When gaseous Zn(Me-amd)⁻ (singlet, rearranged, anion of: (N,N'-dimethylacetamidinato)zinc) is calculated with ωB97X-D3(BJ), the ZPVE is 3.536 eV.